OsFeCl8 (C2/c, No. 15) by r2SCAN+U+rVV10 => calculated least direct gap 1.02 eV